Calculated properties

Within HSE06, trigonal Zr3Si5C8 (space group P3m1, #156) is found to have a calculated energy gap of 1.45 eV.
Ba4Bi2S (space group I4/mmm) (at 1.5 GPa) was studied in PBE0, where its calculated energy gap equals 1.61 eV.
IrPd5Si3 (space group I-4m2) was studied in HISS, where its calculated energy gap equals 0.00 eV.
Ca2HfTiO6 (space group I4/m) was studied in evGW0@r²SCAN, where its calculated energy gap equals 5.25 eV.
Within HISS, Cu3Au-type Ir3Ti (P = 4 GPa) is found to have a calculated energy gap of 0.00 eV.
trigonal ZnHgMg2S4 (space group P3m1, #156) was studied in SCAN+rVV10, where its calculated energy gap equals 1.49 eV.
Within LDA, CH3SiNO (space group Pnma) (-2% biaxial strain in the (001) plane) is found to have a calculated energy gap of 5.37 eV.
Within r2SCAN, orthorhombic Cu4W3NbTi4 (space group Fmm2, #42) is found to have a calculated energy gap of 0.00 eV.
Within DD-r²SCANH, orthorhombic ZnHgMgS3 (space group Imm2, #44) is found to have a calculated energy gap of 2.60 eV.
Within HSE12s, Ga2Al2NP3 (space group Cm) is found to have a calculated energy gap of 1.02 eV.
PdPt4 (space group C2/m) (at 12 GPa) was studied in vdW-DF-cx, where its calculated energy gap equals 0.00 eV.
Within WC, cubic Mg2Ge (remark: doubtful: the gap is so narrow that the bands may be crossed or inverted) is found to have a calculated energy gap of 0.09 eV. Measurements on Mg2Ge (Fm-3m) find a band gap of 0.57 eV (CaF2 type, indirect, optical).
tetragonal Ni4ZrMg2Ge (space group P4/mmm, #123) was studied in r2SCAN, where its calculated energy gap equals 0.00 eV.
Within PBEsol, MoIrNi (space group P21/m) (-1.5% biaxial strain in the (001) plane) is found to have a calculated energy gap of 0.00 eV.
monoclinic NiTa2As (space group P2_1/m, #11) (+1% (100) biaxial strain) was studied in r2SCAN, where its calculated energy gap equals 0.00 eV.
Within r2SCAN, NaLiGeTeO6 (space group R3) is found to have a calculated energy gap of 3.94 eV.